Calculated properties

Task: estimate the PET-OMAD-S (machine-learned potential) result for NaAg3TiSe4 (P-43m).
Answer: Voigt–Reuss–Hill shear modulus 9.80 GPa, Young's modulus E in the Hill approximation 26.86 GPa, C11 53.52 GPa, C12 25.09 GPa, C44 7.61 GPa and polycrystalline Poisson's ratio ν (Hill average) 0.370

Q: What does r2SCAN give for Mn2C (manganese carbide) (I4/mcm)?
A: The V/N is 9 Å3/atom.

Q: What does PET-OMat-S (machine-learned potential) give for ordered Sc0.5Al0.5N (P4/mmm) (at 6 gigapascals)?
A: The V/N is 10 Å3/atom.

Task: estimate the LDA+U result for Ti3TaN (Pm-3m).
Answer: wavenumber of the lowest-lying optical phonon at the Brillouin zone centre (negative if imaginary) 190.5 cm^-1

Q: What does HSE06 give for ordered CdS0.25Se0.75 (R3m) (-1% (0001) biaxial strain)?
A: The cell length a is 4.254 Å, the unit-cell edge length c is 42.51 Å, the crystallographic density Dx is 5.374 g/cc, the ⟨dNN⟩ is 2.606 Å, the min. Se–1NN distance is 2.636 Å and the maximum distance from Se to its first-shell neighbors is 2.658 Å.

Q: What does PBEsol give for MnCoTe (F-43m)?
A: The wavenumber of the lowest-lying optical phonon at the Brillouin zone centre (negative if imaginary) is 186.2 cm^-1.

Task: estimate the r2SCAN+rVV10+SOC result for As4 Be1 Mg1 Si2 (I-4).
Answer: E_f -0.3 eV per atom

Task: estimate the r2SCAN result for PbCd2S3 (lead cadmium sulfide) (Imm2) (under uniaxial strain of +3% in the [001] direction) (remark: without LO-TO splitting).
Answer: highest Γ-point phonon frequency 286 cm^-1

Task: estimate the r2SCAN result for TaVGe (tantalum vanadium germanide) (I4/mmm).
Answer: E_f -0.4 eV per atom

Q: What does rSCAN give for intermetallic ScAuZnAl (F-43m)?
A: The E_f is -0.6 eV per atom.

Q: What does r2SCAN-L give for C1 Ge1 Si1 (P3m1) (at 6 gigapascals)?
A: The average DOS within approximately ±0.2 eV of the Fermi level is 0.182 states/eV per atom.

When unstrained SnS2 (CdI2 type (C6), P-3m1) is measured, the smallest direct gap is 2.88 eV (direct transition, optical absorption).
Q: What does HSE06+D3(BJ) give for 1T-tin disulfide (applied [1-100]–[0001] shear of +2.25%)?
A: The computed direct band gap is 2.845 eV, the elastic strain energy is 0.444 meV atom⁻¹ and the shear stress τ is 0.293 GPa.